{"formula": "cubic Y2O3", "case": "Ca_Y–Ca_Y pair, charge -1, spin 1/2, on the Y site with 6 O at a mean 2.28 Å and the Y site with 6 O at a mean 2.28 Å, about C1 symmetry, nucleus: Ca with 6 O at 2.24 to 2.63 Å, part of the defect, 2.63 Å from the atom with the most spin", "xc": "HSE06", "remark": "this charge is never the stable one; the isotropic part lacks core polarization", "smallest-magnitude principal value of the ⁴³Ca hyperfine tensor [MHz]": 2.29, "⁴³Ca principal hyperfine constant A2 (middle in magnitude) [MHz]": 5.20, "⁴³Ca hyperfine tensor eigenvalue of largest absolute value [MHz]": 5.23}